Computed values

monoclinic sodium vanadyl phosphate / HSE / calculated least direct gap 2.98 eV
BaZn5 [Pnma] / r²SCAN / states at the Fermi level 0.42 per eV per atom